Simulation summary

crystal, case, method, remark, result
the aqueous reaction H2O + GeH3(GeH3) → H2 + GeH2(OH)(GeH3), "undissociated molecules at 1 mol/L in pure water, no explicit solvent", ωB97M-V/SMD//B3LYP-D4, checked against only a few measurements, Gibbs free energy of reaction at 25 °C 4.1 kJ mol⁻¹; reaction electronic energy 17.1 kJ mol⁻¹
transformation of Si(OH)(NH₂)₂(NHSiH₃) plus H₂O into SiH₃(NH₂) plus Si(OH)₂(NH₂)₂ under aqueous conditions, "solutes in molecular (undissociated) form, 1 M in pure water, implicit solvation only", LC-ωPBE-D3(BJ)/SMD//B3LYP-D4, checked against only a few measurements, Gibbs free energy of reaction at 25 °C -36.2 kJ mol⁻¹